Simulation summary

We ran r²SCAN on In4Sb3Bi [P-43m] and found that its atomic volume is 36.1 A^3/atom. When MoTaNbC3 [P4mm] is calculated with r²SCAN, the atomic volume is 10.9 A^3/atom. When orthorhombic ordered Hf0.5Zr0.5PtGa2 [Amm2, #38] is calculated with MACE-MPA-0 (machine-learned potential), the atomic volume is 16.9 A^3/atom. When trigonal TiScMg [P3m1, #156] is calculated with r²SCAN, the atomic volume is 21.3 A^3/atom. When rhombohedral ordered Sn0.125Ge0.25Si0.625 [R3m, #160] is calculated with r²SCAN, the atomic volume is 22.4 A^3/atom. When orthorhombic PdBaTe [Cmcm, #63] is calculated with HSE, the atomic volume is 29.3 A^3/atom. When Sr2MgTeO6 [C2/m] is calculated with GGA-PBEsol, the atomic volume is 12.4 A^3/atom. We ran r²SCAN on monoclinic Ni2CuPt3Nb6 [C2/m, #12] and found that its atomic volume is 15.3 A^3/atom. We ran r²SCAN+SOC on tetragonal Li2YBa [P4/mmm, #123] and found that its atomic volume is 33.2 A^3/atom. When rhombohedral ZnSnSe2 [R3m, #160] (under 1 GPa) is calculated with r²SCAN+D3(BJ), the atomic volume is 26.2 A^3/atom. We ran MACE-MPA-0 (machine-learned potential) on rhombohedral Y2SrP [R-3m, #166] and found that its atomic volume is 33.7 A^3/atom. When orthorhombic Sn3Si2Ge [Imm2, #44] (-1.5% (001) biaxial strain) is calculated with HSE, the atomic volume is 27.0 A^3/atom. We ran SevenNet-0 (machine-learned potential) on orthorhombic Al4RhNbTi2 [Pmmm, #47] and found that its atomic volume is 15.8 A^3/atom. When In2AlN2As [P3m1] is calculated with optB86b-vdW, the atomic volume is 17.7 A^3/atom. We ran GFN1-xTB (tight binding) on tetragonal ordered GaP0.2As0.8 [I-4, #82] and found that its atomic volume is 23.7 A^3/atom. We ran PET-OMAD-S (machine-learned potential) on rhombohedral PtTi3Hf2 [R-3m, #166] and found that its atomic volume is 17.7 A^3/atom.